When the reaction O-SiMe3* + H2O → O-H* + SiMe3(OH) (inhibitor's displacement; following O-H* + SiMe3(NMe2) → O-SiMe3* + HNMe2; the grafted Si is bonded to one O of the surface) on hydroxylated (101) surface of α-cristobalite SiO<sub>2</sub>, 4.9 OH nm⁻², all single silanols (surface cell area 1.63 nm²) is calculated with r2SCAN+rVV10, the TS distance between the H and O atoms that become bonded is 1.46 Å, the TS distance between the Si and O atoms that become bonded is 1.94 Å, the transition-state interatomic distance of the Si–O bond broken in the reaction is 2.04 Å, the transition-state interatomic distance of the H–O bond broken in the reaction is 1.03 Å and the lower bound on ν<sub>imag</sub> at the transition state is 224 cm-1.